First-principles data

Compound, Symmetry, System, Method, Remark, Result
Pt2CrV, No. 123, 1:1 superlattice, TM, -, volume 13.6 Å³ per atom
Ni2AsSe2, -, atomically thin sheet, DFT-r2SCAN, -, work function 5.33 eV
Ti6GeSb, No. 38, 1:1 superlattice, DFT-PBEsol, -, reflectance at 589 nm 55.61 %; refractive index at 589 nm 3.135; extinction coefficient at 589 nm 3.339; refractive index at 193 nm 1.516; extinction coefficient at 193 nm 2.460
Al8Fe2CoMn, No. 123, 1:1 superlattice, DFT-HSE06, -, net magnetic moment 0.14 μB per atom
delafossite ScAgO2, No. 166, -, DFT-HSE06, -, hole mass (harmonic mean over directions) 0.716 m_e
silicon monophosphide, -, "atomically thin sheet, parallel bilayer, P-on-Si stacking", r2SCAN+D3(BJ), -, electron affinity 4.57 eV
SrBaO4, No. 12, 1:1 superlattice, evGW0@r2SCAN, "doubtful: the cells may differ in a second way, such as a distortion that only some of them made, so their differences needn't come from the stated change", theoretical band gap 4.64 eV
V2GaInO8, No. 3, 1:1 superlattice, DFT-PBEsol, -, volume 10.3 Å³ per atom